According to r²SCAN, hexagonal RhSc₆Sn₂ in P6̄2m has an elastic constant (C11) of 121 GPa, an elastic constant (C12) of 57.2 GPa, an elastic constant (C13) of 65.9 GPa, an elastic constant (C33) of 91.6 GPa and an elastic constant (C44) of 53.7 GPa.
At the HSE06 level, trigonal CsF₆LiRh in P312 shows a sizes of the largest moments within atomic spheres (Rh) of 0.62 μB.